Computed values

(RPA+rSE)@PBEsol//r²SCAN+rVV10 gives the reaction HCl(g) → HCl(surface, split or whole) on initially bare β-Si3N4(10-10), after adsorbing 0.8 HCl per nm² (1.32 nm² cell) (remark: not checked against measurements; a rebuilt layer, which a real surface needn't reach) a cumulative average reaction energy up to this coverage, starting from zero of -3.98 eV.

r²SCAN+rVV10 gives the reaction 1/2 H2(g) → H(surface) on H/Si(111), coverage 10.4 H nm⁻², adsorbed on the clean 2×2 adatom/rest-atom reconstruction (surface unit cell of 1.53 nm²) (remark: this method missed its lab check on metals; a rebuilt layer, which a real surface needn't reach) a cumulative average reaction energy up to this coverage, starting from zero of -0.79 eV and a ΔEr averaged over the coverage interval starting at 7.8 nm⁻² and ending at this coverage of -0.35 eV.

HSE06//r²SCAN+rVV10 gives the reaction HCl(g) → HCl(surface, split or whole) on surface-hydroxylated m-HfO2(001) having 7.6 bridging hydroxyls (OH) per nm² and then taking up 5.7 HCl/nm² (surface unit cell of 1.05 nm²) (remark: not checked against measurements; a rebuilt layer, which a real surface needn't reach) a cumulative average reaction energy up to this coverage, starting from zero of -0.89 eV and a ΔEr averaged over the coverage interval starting at 3.8 nm⁻² and ending at this coverage of -0.14 eV.

RPBE//r²SCAN+rVV10 gives the reaction HBr(g) → Br(surface) + 1/2 H2(g) on initially bare Al(110), after adsorbing 2.2 Br per nm² (0.90 nm² cell) (remark: r2SCAN+rVV10 missed its lab check) a cumulative average reaction energy up to this coverage, starting from zero of -1.30 eV.

RPBE//r²SCAN+rVV10 gives the reaction 1/2 O2(g) → O(surface) on clean Ru(0001) surface after uptake of 1.3 O atoms/nm² (surface unit cell of 0.76 nm²) (remark: r2SCAN+rVV10 missed its lab check) a cumulative average reaction energy up to this coverage, starting from zero of -2.59 eV.

RPBE//r²SCAN+rVV10 gives the reaction HF(g) → F(surface) + 1/2 H2(g) on Mo(110)-(2×1)-O (0.5 ML, threefold hollow sites) after adsorption of 7.2 F atoms/nm² (surface unit cell of 1.12 nm²) (remark: r2SCAN+rVV10 missed its lab check; a rebuilt layer, which a real surface needn't reach) a cumulative average reaction energy up to this coverage, starting from zero of -0.56 eV.

rev-vdW-DF2//r²SCAN+rVV10 predicts that the reaction O(surface) + 2 HF(g) → 2 F(surface) + H2O(g) on originally bare (0001) face of alpha-Al2O3 with 2.9 oxygen atoms removed per square nanometer and 2 F put in place of each (surface unit cell of 1.37 nm²) (remark: not checked against measurements) has a cumulative average reaction energy up to this coverage, starting from zero of -2.74 eV and a ΔEr averaged over the coverage interval starting at 0.7 nm⁻² and ending at this coverage of -2.83 eV.

RPBE//r²SCAN+rVV10 predicts that the reaction NH3(g) → N(surface) + 3/2 H2(g) on clean Cu(110) surface after uptake of 16.7 N atoms/nm² (surface unit cell of 0.72 nm²) (remark: r2SCAN+rVV10 missed its lab check; a rebuilt layer, which a real surface needn't reach; the slab may be too thin) has a cumulative average reaction energy up to this coverage, starting from zero of 2.14 eV.